{"formula": "Mg2Zn5O7", "sg": "Imm2, no. 44", "case": "point defect Al(Zn) (site 1 of 3), 1 in 10", "xc": "DFT (r2SCAN)", "remark": "doubtful", "substitution energy [eV]": -2.54}